Computed values

DFT (r2SCAN) gives yttrium magnesium cobalt germanide (YMgCo2Ge2) (space group P-3m1) a volume-normalised absorption cross-section of a small spherical particle in water over 400–700 nm of 21 μm²/μm³ and a volume-normalised absorption cross-section of a small spherical particle in water over 700–1350 nm of 7.3 μm²/μm³.

DFT (r2SCAN) predicts that platinum germanide (PtGe4) (space group P4/nbm) has a volume-normalised absorption cross-section of a small spherical particle in water over 400–700 nm of 9.1 μm²/μm³ and a volume-normalised absorption cross-section of a small spherical particle in water over 700–1350 nm of 3.2 μm²/μm³.